Computed values

When the point defect S_O in double perovskite barium ytterbium niobate (1/18 substitution) is calculated with BEEF-vdW (remark: doubtful: it includes the strain energy of another functional's geometry), the ΔE_sub is 3.47 eV.

When Zn substituting for Si in B20 NiSi (P213) (1 in 16) is calculated with HSE06 (remark: doubtful: it includes the strain energy of another functional's geometry), the ΔE_sub is -0.93 eV.